According to r2SCAN, SnZrI4Cl2 (P-1) has a heat of formation of -1.24 eV/atom.
At the PBEsol level, Ca5S6Sr (C2/m) shows a heat of formation of -2.21 eV/atom.
According to LDA, Co4Ni (I4/m) (remark: doubtful: it includes the strain energy of another functional's geometry) has a heat of formation of 0.05 eV/atom.
At the PBEsol level, Pb7Si (R3m) shows a heat of formation of 0.38 eV/atom.
At the r2SCAN+rVV10 level, MoAgNi2 (I-4m2) shows a heat of formation of 0.40 eV/atom.
At the LDA level, BiI6InNa2 (R3) (remark: doubtful: it includes the strain energy of another functional's geometry) shows a heat of formation of -1.03 eV/atom.
At the PBEsol level, Hg3S3SeZn (P3m1) shows a heat of formation of -0.32 eV/atom.
At the optB88-vdW level, CaCu2PSi (I4mm) shows a heat of formation of -0.56 eV/atom.
At the PBEsol level, Mn5Pt (Cmmm) (remark: doubtful) shows a heat of formation of -0.12 eV/atom.
At the r2SCAN+D3(BJ) level, Hf2Se2Te4Zr (P3m1) shows a heat of formation of -1.18 eV/atom.
According to r2SCAN+D3(BJ), CsNa2SbO4 (I-42m) has a heat of formation of -1.75 eV/atom.
At the PBEsol level, O2RbSc (I-42d) shows a heat of formation of -2.76 eV/atom.
At the PET-OMAD-S (machine-learned potential) level, K2STe2Zn2 (C2/m) shows a heat of formation of -0.80 eV/atom.
At the HSE06 level, Ge4IrNi2 (R-3m) shows a heat of formation of -0.26 eV/atom.
At the r2SCAN level, CCa2Os2Si2 (C2/m) shows a heat of formation of -0.59 eV/atom.
According to MS-B86bl, CoCu4Mg2Pt (I4/mmm) (remark: not the ground state) has a heat of formation of -0.17 eV/atom.
At the HSE06 level, PInO3 (Cmc21) (remark: doubtful: it includes the strain energy of another functional's geometry) shows a heat of formation of -1.81 eV/atom.
According to LDA, BiGa3S2Te4 (R3m) (remark: doubtful: it includes the strain energy of another functional's geometry) has a heat of formation of -0.22 eV/atom.
At the r2SCAN level, BaCoLaO4 (I4mm) shows a heat of formation of -2.61 eV/atom.
At the PBEsol level, Al6IrRuTi (P4mm) shows a heat of formation of -0.40 eV/atom.
According to HSE06, Ta2NbAu6 (R-3m) has a heat of formation of -0.08 eV/atom.
According to r2SCAN, Sc2InGaN4 (R3m) has a heat of formation of -1.09 eV/atom.
At the AM05 level, AuBr2Rb3 (I4/mmm) shows a heat of formation of -1.21 eV/atom.
At the HSE06 level, CsF6Pb2Rb (Pm) shows a heat of formation of -2.53 eV/atom.